Task: estimate the HSE06 result for the (001) facet of NiRh₄ (I4/mmm, No. 139) (d_slab = 18.2 Å).
Answer: computed band gap 0.00 eV

Task: estimate the PBEsol result for the (001) facet of B19 PtV (Pmma, No. 51) (d_slab = 14.2 Å).
Answer: computed band gap 0.00 eV

Q: What does HSE06 give for the (001) facet of PdSe₆Zr₂ (C2/m, No. 12) (d_slab = 10.1 Å)?
A: The computed band gap is 0.00 eV.

Q: What does r²SCAN+SOC give for Hf₄N₄Nb₃Ta (I4mm, No. 107)?
A: The computed band gap is 0.00 eV.

Q: What does r2SCAN give for the (11-20) surface of Hf2VCN2 (P3m1) (6.3 Å film)?
A: The computed band gap is 0.00 eV.

Q: What does HSE06 give for Mo2WPt6Cu3 (Cmmm)?
A: The computed band gap is 0.00 eV.

Q: What does r²SCAN0 give for ordered Al₁.₅Ga₂.₅C₃ (Pm, No. 6)?
A: The computed band gap is 2.39 eV.

Task: estimate the HSE06 result for the (100) facet of Ba₂HgSb₂ (Cmc2₁, No. 36) (d_slab = 7.3 Å).
Answer: computed band gap 1.09 eV